Crystal & Symmetry & System & Theory & Lowest zone-center optical phonon frequency (negative if imaginary) [cm-1] \\
\hline
ordered Mg0.5Hg0.5SnP2 & I-4 & uniaxial ε_[001] = +1.6%, ε⊥ = 0 & MACE-MPA-0 (machine-learned potential) & 37.45 \\
ZrSnSSe3 & P3m1 & at 1 GPa & HSE06+D3 & 22.62 \\
ordered Mg0.25Cd0.25Zn0.5 & I4/mmm & at the lattice parameters of MgAuZn2 & PET-MAD-S 1.6 (machine-learned potential) & 123.0 \\
WCu2 & I4/mmm & at the lattice parameters of TaCu2 & DFT-HSE06 & 131.3 \\
ordered In0.75Al0.25Sb0.5As0.5 & R3m & (0001)-plane biaxial strain: +2.4% & MACE-MPA-0 (machine-learned potential) & 31.01 \\
NaLiTeO4 & I-4 & +1.6% uniaxial strain along [110] & PET-OMAD-S (machine-learned potential) & 137.9 \\
K2LiAs & R3m & - & HSEsol & 104.2 \\
TaPt5 & C2/m & +3% biaxial strain in the (001) plane, other dimensions held & DFT-PBEsol & 85.14 \\